DFT results

According to r2SCAN+rVV10, TiMn2S6 [C2/m] (at 2 GPa) has a magnetic moment of 0.67 μB/atom.
According to DFT-r2SCAN, La2Rh2PdSn3 [Amm2] has a V/N of 23.6 A^3/atom.
According to DFT-r2SCAN, Y4Ir7Pb6 [Im-3m] has a formation enthalpy of -0.43 eV/atom.
According to rev-vdW-DF2, BaPbCl [R-3m] has a formation enthalpy of -1.60 eV/atom.
At the DFT-HSE06 level, Hf2CSb [P63/mmc] shows a density of electronic states g(E) within roughly 0.2 eV on either side of the Fermi level of 0.368 states/eV per atom.
According to r2SCAN+rVV10, Pb2CaB6O12 [R-3] (-1.5% (0001) biaxial strain) has a perpendicular strain ε_⊥ along the (0001) normal of 1.108 %.
According to DFT-PBEsol, CaGe4O9 [C2] (-1% (010) biaxial strain) has a conduction-band effective mass of 0.35 m_e.
At the DFT-PBEsol level, AlYMg2 [Fm-3m] shows a bulk modulus B_0 of 51 GPa.
According to DFT (LDA), RaCrS2 [P4/nmm] (+3% (001) biaxial strain) has a magnetic moment of 0.98 μB/atom.
According to MACE-MPA-0+D3(BJ) (machine-learned potential), CdAl2GeO6 [P-3m1] has a C44 of 63.60 GPa and a ν (Hill average) of 0.291.
At the HISS level, VSe [P63/mmc] (+1.2% (10-10) biaxial strain) (remark: not the ground state) shows a magnetic moment of 1.50 μB/atom.
At the LAK level, In2Sc3GaN6 [Pm] shows a calculated energy gap of 1.85 eV.
According to DFT-HSE06, Au4In [I4/m] has a V/N of 18.2 A^3/atom.
At the DFT-PBEsol level, Ag4CuCl5 [R3m] (+2.4% biaxial (0001) strain at constant perpendicular cell length) (remark: doubtful: the gap is so narrow that the bands may be inverted) shows a directional harmonic mean hole mass ⟨1/m_h*⟩⁻¹ of 1.125 m_e.
At the r2SCAN-L level, Al5N2As2Sb [Cm] shows a calculated energy gap of 0.00 eV.
At the WC level, YZnPb [P63/mmc] (-0.75% (11-20) biaxial strain) shows a density of electronic states g(E) within roughly 0.4 eV on either side of the Fermi level of 0.203 states/eV per atom.
At the PET-OMat-S (machine-learned potential) level, Ti3WAlCo [Amm2] (remark: without LO-TO splitting) shows a highest Γ-point phonon frequency of 346 cm^-1.
At the DFT-HSE06 level, ScTaCo [P4/nbm] (same cell size and shape as TaNbCo) shows a calculated energy gap of 0.00 eV.
According to TPSS, MnIn2SnO6 [R3] has a magnetic moment of 0.50 μB/atom.
At the DD-RSH-CAM level, α-Bi2SeO5 [Aem2] shows a calculated E_g^dir of 4.878 eV.
Measurements on CdIn2S4 (Fd-3m) find a smallest direct gap of 2.62 eV (300 K, absorption) and a hole mass of 0.3 m_e. At the HSE06+D3 level, CdIn2S4 [R-3m] shows a calculated E_g^dir of 1.854 eV and a directional harmonic mean hole mass ⟨1/m_h*⟩⁻¹ of 0.862 m_e.
According to DFT-PBEsol, Ba2Cd2AsSbF2 [P4mm] has a crystal density of 6.409 g/cc, a mean nearest-neighbor separation of 2.726 angstrom, an a-axis lattice constant of 4.466 angstrom, a unit cell dimension c of 9.536 angstrom and a mean Cd-site bond distance (CN = 8) of 3.000 angstrom.
According to AM05, Ti4GaSiC2 [P-6m2] (same cell size and shape as Ti4CdSiC2) has a calculated energy gap of 0.00 eV.
According to DFT-HSE06, GaBN2 [P-4m2] (uniaxial [110] strain of +2%) (remark: doubtful: the result may have an error that comes from the set-up or the analysis) has a directional harmonic mean hole mass ⟨1/m_h*⟩⁻¹ of 0.546 m_e.
At the r2SCAN0 level, CaH2 [Fm-3m] (-1% (001) biaxial strain) shows a calculated E_g^dir of 5.208 eV, an elastic strain energy of 1.152 meV atom⁻¹ and an average in-plane normal stress (+ tensile, − compressive) of -1.179 GPa.
At the DFT-r2SCAN level, Mg2ZnHg3O6 [C2/m] shows a bulk modulus B_0 of 111 GPa.
According to DFT-HSE06, LuTiZr6 [P-6m2] has a density of electronic states g(E) within roughly 0.2 eV on either side of the Fermi level of 0.482 states/eV per atom.
According to DFT-r2SCAN, PtNi5Al6 [Cmmm] has a formation enthalpy of -0.75 eV/atom.
At the DFT-PBEsol level, Pb2MgSe3 [Immm] shows a V/N of 25.8 A^3/atom.
According to DFT-PBEsol, LaRhP [P63/mmc] has a bulk modulus B_0 of 126 GPa.
At the DFT-r2SCAN level, Ag2Cu3 [I4/mmm] shows a density of electronic states g(E) within roughly 0.2 eV on either side of the Fermi level of 0.277 states/eV per atom.
According to DFT (LDA), Sr2CdH6 [P-3m1] has a conduction-band effective mass of 0.33 m_e.